Formula; System; Theory; Remark; Result
the reaction Co(tmeda)Cl2* → Co(tmeda)Cl* + Cl* on Co(0001); tmeda: tetramethylethylenediamine; rev-vdW-DF2; "this method missed its lab check; a bond is so stretched that an adsorbate may be little more than its pieces; the path may not begin at the reactant's pose; it probably has a faster way to split; no saddle was found on the path; further bonds break past the saddle"; energy of the proposed path's top above the adsorbed reactant 0.10 eV
Al(iPr-amd)(C2H5)2* → Al(C2H5)2* + iPr-amd* on Ni2Al3(10-11) (Al-terminated); iPr-amd: N,N'-diisopropylacetamidinate; optB88-vdW//rev-vdW-DF2; "the same calculation in rev-vdW-DF2 missed its lab check; no saddle was found on the path"; "energy of the proposed path's top above the adsorbed reactant 0.77 eV; energy of the proposed path's top relative to the gas-phase reactant -1.16 eV"